α-OsP4 (P21/c), neutral P vacancy (next to 2 Os and 2 P), 30-atom cell / DFT-r2SCAN / average outward displacement of the defect's nearest neighbors -0.049 angstrom / maximum displacement of a host atom from its unrelaxed position 0.217 angstrom
Hf2Zr3Sb3 (P63/mcm), neutral Zr-on-Hf antisite, 32-atom cell / DFT-r2SCAN / average outward displacement of the defect's nearest neighbors 0.007 angstrom / maximum displacement of a host atom from its unrelaxed position 0.014 angstrom
Cd2Zn6S5Se3 (P3m1), neutral S-on-Se antisite (next to 4 Cd), 48-atom cell / DFT-r2SCAN / average outward displacement of the defect's nearest neighbors -0.086 angstrom / maximum displacement of a host atom from its unrelaxed position 0.132 angstrom
Ga<sub>3</sub>InAu<sub>4</sub>Sr<sub>2</sub> (P-4m2), neutral missing gold atom (site 1 of 3), 30-atom cell / DFT-r2SCAN / average outward displacement of the defect's nearest neighbors -0.071 angstrom / maximum displacement of a host atom from its unrelaxed position 0.163 angstrom
NiPt<sub>5</sub>GeSi<sub>2</sub> (C2), neutral antisite silicon on the germanium sublattice, 36-atom cell / DFT-r2SCAN / average outward displacement of the defect's nearest neighbors -0.053 angstrom / maximum displacement of a host atom from its unrelaxed position 0.065 angstrom
GaRhSb (F-43m), neutral missing antimony atom, 24-atom cell / DFT-r2SCAN / average outward displacement of the defect's nearest neighbors 0.072 angstrom / maximum displacement of a host atom from its unrelaxed position 0.099 angstrom
Sn<sub>2</sub>Cu<sub>5</sub>Sc (P4/mmm), neutral missing copper atom (13-fold site), 32-atom cell / DFT-PBEsol / average outward displacement of the defect's nearest neighbors -0.026 angstrom / maximum displacement of a host atom from its unrelaxed position 0.228 angstrom
Ga<sub>4</sub>NP<sub>2</sub>Sb (Pmm2), neutral missing antimony atom, 32-atom cell / DFT-r2SCAN / average outward displacement of the defect's nearest neighbors -0.410 angstrom / maximum displacement of a host atom from its unrelaxed position 0.549 angstrom
BiSnCuSe<sub>3</sub> (P2<sub>1</sub>/m), neutral missing bismuth atom, 24-atom cell / DFT-r2SCAN / average outward displacement of the defect's nearest neighbors 0.145 angstrom / maximum displacement of a host atom from its unrelaxed position 1.250 angstrom
Ga<sub>2</sub>Mg<sub>3</sub>GeO<sub>8</sub> (Cm), neutral missing oxygen atom (site 4 of 8), 28-atom cell / DFT-r2SCAN / average outward displacement of the defect's nearest neighbors -0.118 angstrom / maximum displacement of a host atom from its unrelaxed position 0.616 angstrom
CuPd<sub>3</sub>O<sub>6</sub> (Cmmm), neutral antisite copper on the palladium sublattice (4-fold site), 30-atom cell / DFT-r2SCAN / average outward displacement of the defect's nearest neighbors -0.085 angstrom / maximum displacement of a host atom from its unrelaxed position 0.098 angstrom
Ga<sub>4</sub>AgIr<sub>3</sub>La<sub>2</sub> (P-4m2), neutral missing gallium atom (site 3 of 3), 30-atom cell / DFT-r2SCAN / average outward displacement of the defect's nearest neighbors -0.300 angstrom / maximum displacement of a host atom from its unrelaxed position 1.981 angstrom